DFT results

| formula | space group | system | method | remark | result |
|---|---|---|---|---|---|
| MgPb4S4Se | C2/m | - | MACE-MPA-0 (machine-learned potential) | - | minimum optical phonon frequency ω_min at the Γ point (imaginary modes negative) 35.36 cm⁻¹ |
| Cs3RbAu2P2 | Pm | - | PET-MAD-S 1.6 (machine-learned potential) | - | atomic volume 34.2 Å³/atom |
| MnPtCu2 | I4/mmm | (100) surface, 7.4 Å film | DFT-r2SCAN | - | work function φ 4.36 eV |
| CaPtPdAl2 | P4/nmm | neutral aluminum-on-platinum antisite, 40 atoms per supercell, pure elements as reference | LAK | doubtful: it includes the strain energy of another functional's geometry | E_f 2.71 eV |
| MnSe2O5 | C2/c | (001) surface, film 5.1 angstroms in thickness | MACE-MPA-0 (machine-learned potential) | - | surface energy γ 0.18 J/m^2 |
| Ti4N | Cmmm | O substituting for N, 1 in 6 | r2SCAN+D3(BJ) | - | D(E) averaged from about 0.4 eV below to about 0.4 eV above EF 0.710 states/eV per atom |
| Ba8Pt3Pd2 | C2/m | (110) surface, film 7.6 angstroms in thickness | DFT-PBEsol | - | surface energy γ 0.46 J/m^2 |
| Co5Cu2 | P3m1 | - | PET-OMat-S (machine-learned potential) | - | B0 166 GPa |
| ErAuSn | P63mc | - | DFT-PBEsol | - | a 4.637 angstrom; c-axis length 7.369 angstrom; crystallographic density Dx 11.69 g/cm3; mean nearest-neighbour (NN) spacing 2.845 angstrom; minimum nearest-neighbour distance 2.763 angstrom |
| RbNa2TaSe4 | I-42m | phosphorus-on-selenium substitution, 1 in every 16 substituted | DFT-PBEsol | - | ⟨dNN⟩ at the dopant site 2.335 angstrom |
| Cs2TlVF6 | - | film, in (110) orientation,, thickness t ≈ 13 Å | DFT-PBEsol | - | magnetization M 0.20 μ_B/atom |
| Sc4Bi2O | I4/mmm | (100) surface, film 4.3 angstroms in thickness | DFT-r2SCAN | - | surface energy γ 1.03 J/m^2 |